Computed values

## YLaSeS (No. 160), neutral S vacancy, 28-atom host supercell
GGA-PBEsol results
density of states within about 0.4 eV of the Fermi level: 0.525 states/eV per atom

## MgRuFeP2 (I-4m2), Pt substituting for Ru, 1 in 5
r²SCAN results
lattice constant a: 3.915 Å
lattice constant c: 9.065 Å
mean distance from the doped site to its 4 nearest neighbours: 2.346 Å
change in volume per atom: 0.493 %

## CoRhRu (No. 156), substitutional Pd impurity at the Rh site, 1-in-9 replacement
HSE results
remark: doubtful: the cells may be in different spin or electronic states, so their differences needn't come from the stated change
density of states within about 0.4 eV of the Fermi level: 0.685 states/eV per atom
spin polarisation near the Fermi level: -3.94 %
net spin moment of the cell: 32.59 μB

## Co₂YGe₂ (No. 67), substitutional Al impurity at the Co site (5-fold site), 1-in-12 replacement
r²SCAN results
lattice constant a: 5.699 Å
lattice constant b: 5.697 Å
lattice constant c: 9.699 Å
mean distance from the doped site to its 5 nearest neighbours: 2.525 Å
change in volume per atom: 1.865 %

## Zn₈S₃Se₃Te₂ (No. 156), substitutional Bi impurity at the Te site (site 1 of 2), 1-in-6 replacement
GGA-PBEsol results
substitution energy: 1.69 eV

## LiNa₂PSe₄ (No. 82), (100)-oriented surface, 3.6-Å-thick slab
r2SCAN+D3(BJ) results
calculated band gap: 2.47 eV

## Li2ZnGeSe4 (Pc), Br substituting for Se (site 3 of 4), 1 in 16
DD-PBE0 results
remark: doubtful
calculated widest gap near the Fermi level: 1.369 eV
lab value: undoped Li2ZnGeSe4 (monoclinic, Pc): band gap = 2.5 eV (approximate value)

## Mo₈TaTi₃ (No. 71), (001)-oriented surface, 14.3-Å-thick slab
r²SCAN results
work function: 4.12 eV

## MnCu₂SiS₄ (No. 121)
PBEsol+DMFT results
largest lasting moment of a d shell in the paramagnet: 4.729 μB
largest instantaneous moment of a d shell: 4.759 μB

## Rh₃Ti₂Mg (No. 123)
SG4 results
density of states within about 0.4 eV of the Fermi level: 0.764 states/eV per atom

## KHS (Pmc21), P substituting for S (site 2 of 2), 1 in 8
optB88-vdW results
net spin moment of the cell: 1 μB

## ZnAu₂Y₃, (110)-oriented film, thickness ~13 Å, Cu replacing the outermost Au atoms
r²SCAN results
density of states within about 0.2 eV of the Fermi level: 0.718 states/eV per atom